| Formula | System | Theory | Remark | Result |
|---|---|---|---|---|
| InGaZnO4 quenched into the amorphous state at 270 K ps⁻¹ | O atom (bonded to 1 In and 2 Ga at 1.86 to 2.34 Å), quenched, defect-free, sample ID 5 | LAK on r2SCAN geometries | such values missed their lab check; a learned potential made the glass | oxygen-17 quadrupolar coupling C_Q 4.36 MHz |
| amorphous In-Ga oxide (In:Ga = 1:1) | O atom (of a hydroxyl; neighbours Ga at 1.89 Å (which has 3 O), In at 2.16 Å (7 O); H at 0.980 Å; 0.98 Å from the defect) at an O vacancy holding two H (charge +2; as one H on metal and a hydroxyl; the missing O was bonded to 1 In and 2 Ga; nearest metals Ga at 1.6 Å, In at 2.1 Å, Ga at 2.7 Å, Ga at 3.0 Å and In at 3.2 Å) | HSE06 on r2SCAN geometries | such values missed their lab check; a learned potential made the glass; the sign means little, as η is near 1 | oxygen-17 quadrupolar coupling C_Q 5.50 MHz; η (EFG) 0.88 |
| Ga2O3 in the amorphous state | O atom (bonded to 4 Ga; 3.39 Å from the defect) at interstitial H (charge +1; as a hydroxyl; nearest metals Ga at 2.5 Å, Ga at 2.7 Å, Ga at 2.8 Å, Ga at 2.8 Å and Ga at 2.8 Å) | HSE06 on r2SCAN geometries | such values missed their lab check; a learned potential made the glass | oxygen-17 quadrupolar coupling C_Q 2.87 MHz |
| amorphous In-Ga-Zn oxide (In:Ga:Zn = 2:2:1) | O atom (bonded to 1 In and 3 Ga at 1.86 to 2.61 Å), defect-free, quenched sample 6 | DFT (r2SCAN) | such values missed their lab check; a learned potential made the glass | oxygen-17 quadrupolar coupling C_Q 4.56 MHz; η (EFG) 0.52 |
| amorphous In2O3 | O atom (bonded to 4 In at 2.08 to 2.54 Å), defect-free, quenched sample 3 | LAK on r2SCAN geometries | such values missed their lab check; a learned potential made the glass | oxygen-17 quadrupolar coupling C_Q 3.13 MHz |
| amorphous indium gallium zinc oxide with an atomic ratio of In:Ga:Zn = 1:3:6 | O atom (bonded to 2 Ga and 1 Zn at 1.85 to 1.99 Å), quenched, defect-free, sample ID 3 | DFT (r2SCAN) | such values missed their lab check; a learned potential made the glass | oxygen-17 quadrupolar coupling C_Q 5.40 MHz; η (EFG) 0.68 |
| amorphous indium gallium zinc oxide with an atomic ratio of In:Ga:Zn = 1:3:2 | O atom (bonded to 2 In, 1 Ga and 1 Zn; 2.57 Å from the defect) at interstitial H (charge -1; as a hydroxyl; nearest metals Ga at 2.4 Å, Zn at 2.5 Å, Zn at 2.5 Å, Zn at 2.7 Å and Ga at 2.7 Å) | HSE06 on r2SCAN geometries | such values missed their lab check; a learned potential made the glass; metals trap two of the electrons, and in HSE06 such forms are almost never as stable as charge +1; includes a lasting rearrangement of the glass | oxygen-17 quadrupolar coupling C_Q -4.32 MHz |
| amorphous indium gallium zinc oxide with an atomic ratio of In:Ga:Zn = 5:1:6 | O atom (bonded to 1 In, 1 Ga and 2 Zn at 1.84 to 2.38 Å), quenched, defect-free, sample ID 1 | r2SCAN with semicore states | such values missed their lab check; a learned potential made the glass | oxygen-17 quadrupolar coupling C_Q -3.66 MHz |
| a-InGaO (In:Ga = 3:1) | O atom (bonded to 2 In and 1 Ga; 2.47 Å from the defect) at interstitial H (charge -1; as H on metal; nearest metals Ga at 1.7 Å, In at 1.7 Å, Ga at 2.6 Å, In at 2.9 Å and In at 3.4 Å) | LAK on r2SCAN geometries | such values missed their lab check; a learned potential made the glass; usually not the lowest form at this charge; includes a lasting rearrangement of the glass | oxygen-17 quadrupolar coupling C_Q 5.52 MHz |
| amorphous In-Ga-Zn oxide (In:Ga:Zn = 2:1:1) | O atom (bonded to 1 In, 1 Ga and 1 Zn; to 2 In, 1 Ga and 1 Zn without the defect; 3.01 Å from the defect) at an O vacancy (charge +2; the missing O was bonded to 2 In and 1 Ga; nearest metals In at 2.2 Å, Ga at 2.7 Å, Zn at 2.7 Å, In at 2.7 Å and Zn at 3.0 Å) | DFT (r2SCAN) | such values missed their lab check; a learned potential made the glass; the sign means little, as η is near 1 | oxygen-17 quadrupolar coupling C_Q 3.93 MHz; η (EFG) 0.99 |
| amorphous In-Ga-Zn oxide (In:Ga:Zn = 1:1:4) | O atom (bonded to 2 Ga and 2 Zn; to 2 Ga and 1 Zn without the defect; 2.93 Å from the defect) at an O vacancy (charge 0; the missing O was bonded to 1 In, 1 Ga and 1 Zn; nearest metals Ga at 1.4 Å, Zn at 1.5 Å, In at 2.8 Å, Ga at 3.3 Å and Zn at 3.5 Å) | DFT (r2SCAN) | such values missed their lab check; a learned potential made the glass | oxygen-17 quadrupolar coupling C_Q 3.28 MHz; η (EFG) 0.72 |
| amorphous indium gallium zinc oxide with an atomic ratio of In:Ga:Zn = 5:1:3 | O atom (bonded to 2 In and 2 Zn; 3.89 Å from the defect) at interstitial H (charge +1; as a hydroxyl; nearest metals Zn at 2.6 Å, In at 2.8 Å, Zn at 2.8 Å, In at 2.9 Å and Ga at 3.0 Å) | LAK on r2SCAN geometries | such values missed their lab check; a learned potential made the glass; includes a lasting rearrangement of the glass | oxygen-17 quadrupolar coupling C_Q -2.46 MHz |